formula  symmetry  method  result
Mg4TiPt5  P4/mmm  r²SCAN  interband ε2 (0.5 eV) 67; interband ε2 (0.75 eV) 60; interband ε2 (1 eV) 46; interband ε2 (1.25 eV) 31; interband ε2 (1.5 eV) 23; interband ε2 (2 eV) 16
Ca2NiSn3  Fmmm  r²SCAN  interband ε2 (3 eV) 13; interband ε2 (5 eV) 7.1
Al$_{6}$Cu$_{5}$Rh  Cmmm  r²SCAN  interband ε2 (3 eV) 16; interband ε2 (5 eV) 6.9
InCoY$_{2}$  P4/mmm  r²SCAN  interband ε2 (3 eV) 19; interband ε2 (5 eV) 7.0
GaIr$_{2}$Mn$_{4}$Si  P-4m2  r²SCAN  interband ε2 (3 eV) 20; interband ε2 (5 eV) 10
Cu$_{4}$SrAs$_{3}$  P4/mmm  r²SCAN  interband ε2 (0.5 eV) 26; interband ε2 (0.75 eV) 16; interband ε2 (1 eV) 18; interband ε2 (1.25 eV) 15; interband ε2 (1.5 eV) 9.8; interband ε2 (2 eV) 11
Nb5Ru6Cu  Immm  r²SCAN  interband ε2 (3 eV) 30; interband ε2 (5 eV) 15
RhIrB  P21/m  r²SCAN  interband ε2 (0.5 eV) 73; interband ε2 (0.75 eV) 46; interband ε2 (1 eV) 35; interband ε2 (1.25 eV) 32; interband ε2 (1.5 eV) 29; interband ε2 (2 eV) 22